Calculated properties

a-SiOCN containing 11 at.% H (Si40O40N18C10H14 cell), reaction Si-N + HBr → Si-Br + H-N of one molecule with one Si-N bond, at one 1.69 Å bond picked for a low transition state, with the attacked Si bonded to 2 O and 2 N, and the leaving N to 1 H and 2 Si at angles of 117° and 135° to the bond, in the product
functional: r2SCAN+rVV10
remark: the glass is a bond-switching model; the attacked bond doesn't fully break
separation between the Si under attack and the departing N: 1.91 Å
Si···Br separation of the attacked centre and the guest molecule's Br: 2.26 Å
d(Br_molecule–H_transferred): 3.94 Å
distance between the leaving N and the transferred H: 1.02 Å

amorphous Hf2Si2O5N2, reaction Si-N + HCl → Si-Cl + H-N of one molecule with one Si-N bond, at one 1.75 Å bond picked for a low transition state, with the attacked Si bonded to 2 O and 2 N, and the leaving N to 3 Si at angles of 110° and 120° to the bond, in the product
functional: r2SCAN+rVV10
remark: a learned potential made the glass; other bonds change too; the attacked bond doesn't fully break
separation between the Si under attack and the departing N: 2.12 Å
Si···Cl separation of the attacked centre and the guest molecule's Cl: 2.22 Å
d(Cl_molecule–H_transferred): 2.28 Å
distance between the leaving N and the transferred H: 1.03 Å